Calculated properties

At the r²SCAN level, the Zn_Cu-N_i pair in Cu [Fm3̄m, no. 225] (108-site supercell, 3.16 Å apart, sharing 3 host neighbours, N beside 6 Cu) shows a shortest N-Cu distance of 1.91 Å.